Calculated properties

r2SCAN meta-GGA run on B1 Pt2 in P6_3/mmc (remark: without LO-TO splitting) finished: ω_max(Γ) = 515 cm⁻¹
r2SCAN+D3(BJ) run on Cl2 Se2 Th1 in C2/m, -3% equibiaxial strain in (001) finished: longest Cl–neighbour distance in the first coordination sphere = 2.804 Å, perpendicular strain ε⊥ along the (001) normal = 2.280 %
DFT (PBEsol) run on Au1 H5 K2 in I4mm finished: CBM effective mass = 0.79 m_e
r2SCAN meta-GGA run on Ta2NbC2N in Cm finished: ρ = 12.11 g/cm³, mean NN distance = 2.231 Å, unit cell dimension a = 6.028 Å, unit cell dimension b = 5.731 Å, c-axis length = 7.968 Å, lattice parameter β (conventional cell) = 100.9 °
MACE-MPA-0 (machine-learned potential) run on Al1 As1 S1 Zn1 in R3m finished: polycrystalline shear modulus in the Voigt-Reuss-Hill approximation = 31.58 GPa, VRH Young's modulus = 82.64 GPa, C11 = 118.2 GPa, C12 = 50.04 GPa, C13 = 43.26 GPa, C33 = 138.2 GPa
HSE06 hybrid DFT run on chalcopyrite cadmium tin phosphide in I-42d, +1.5% shear, axes [110] and [001] (remark: without LO-TO splitting) finished: ω_max(Γ) = 353 cm⁻¹
HSE06 hybrid DFT run on Si5C2Ge3 in R3m, at 2 GPa finished: electronic DOS in a window of about ±0.2 eV centered on the Fermi energy = 0.078 states/eV per atom
DFT (PBEsol) run on O1 Y4 in Pm-3m finished: ρ = 5.311 g/cm³, mean NN distance = 2.642 Å, unit cell dimension a = 4.880 Å, avg. 1NN shell distance (Y site) = 3.113 Å
evGW0@r2SCAN run on Br1 F3 Pd1 Rb1 Tl1 in Pm, +1% equibiaxial strain in (001) finished: calculated direct band gap = 4.694 eV
GFN1-xTB (tight binding) run on C2 Ge1 Si1 in R3m, -0.5% uniaxial strain parallel to [0001] finished: V/N = 12.2 Å3/atom
GLLB-SC run on Cd4 Pb2 S1 Se3 Te2 in C2 (remark: doubtful) finished: CBM effective mass = 0.39 m_e
r2SCAN meta-GGA run on As3 Ge1 P1 Si1 Zn2 in P1 (remark: doubtful) finished: CBM effective mass = 0.18 m_e
DFT (PBEsol) run on Ba2 Cl1 O3 Sc1 in P4/nmm finished: formation energy from the elements = -3.10 eV atom⁻¹
DFT (PBEsol) run on Na2ScSbS4 in P2/m finished: formation energy from the elements = -1.24 eV atom⁻¹
r2SCAN+D3(BJ) run on PtNO2F6 in Cmmm, at 1.5 GPa finished: unit cell dimension b = 6.816 Å, c-axis length = 5.486 Å, ρ = 4.906 g/cm³, mean NN distance = 1.658 Å, smallest first-neighbour distance of fluorine = 1.882 Å, longest F–neighbour distance in the first coordination sphere = 1.899 Å
r2SCAN+SOC run on Mo1 Pt3 in Pmmn, +1.6% equibiaxial strain in (100) finished: electronic DOS in a window of about ±0.2 eV centered on the Fermi energy = 0.730 states/eV per atom, energy relative to the unstrained structure = 11.77 meV per atom, average in-plane normal stress (+ tensile, − compressive) = 7.316 GPa
r2SCAN+SOC run on Ag2 Au1 Mg3 in P4/mmm finished: V/N = 17.8 Å3/atom
optPBE-vdW run on Cd1 Pb2 Sn1 Te4 in P4mm, ε_biax = -2.4% in the (110) plane, all other strains zero finished: calculated band gap = 0.00 eV
optB88-vdW run on Mg6 S5 in C2/m (remark: doubtful: it includes the strain energy of another functional's geometry) finished: formation energy from the elements = -1.36 eV atom⁻¹
DFT-LDA run on Zr3N4 (zirconium(IV) nitride) in R-3m, -1.6% equibiaxial strain in (0001) finished: energy relative to the unstrained structure = 9.110 meV per atom, average in-plane normal stress (+ tensile, − compressive) = -7.881 GPa
PET-OMAD-S (machine-learned potential) run on Cd1 Hg1 Mg1 S3 in P-4m2 finished: lowest zone-center optical phonon frequency (negative if imaginary) = 23.94 cm⁻¹, direction-averaged lattice contribution to the thermal conductivity at 300 K = 2.151 W m-1 K-1, in-plane (⊥ c) lattice thermal conductivity at 300 K = 2.644 W m-1 K-1, c-axis phonon thermal conductivity κph at T = 300 K = 1.166 W m-1 K-1, average κL at 300 K (isotopically pure) = 2.186 W m-1 K-1
HISS run on Ga1 Ni1 in Cmcm, constrained to the NbGa lattice finished: calculated band gap = 0.00 eV
rev-vdW-DF2 run on Ca2 In1 Pd1 in P4/mmm (remark: doubtful: it includes the strain energy of another functional's geometry) finished: formation energy from the elements = -0.59 eV atom⁻¹
PBEsol on HSE06 bands + spin-orbit coupling run on CdZnSe2 in R3m (remark: doubtful) finished: direction-averaged μe at 300 K = 721.7 cm² V⁻¹ s⁻¹, mobility of electrons within the basal plane at T = 300 K = 715.8 cm² V⁻¹ s⁻¹, 300 K electron mobility along the crystallographic c-axis = 733.7 cm² V⁻¹ s⁻¹, electron mobility (strain-plane average, 300 K) = 715.8 cm² V⁻¹ s⁻¹, out-of-plane component of the electron mobility μn under in-plane strain (300 K) = 733.7 cm² V⁻¹ s⁻¹, p-type carrier mobility at 300 K (orientational average) = 65.63 cm² V⁻¹ s⁻¹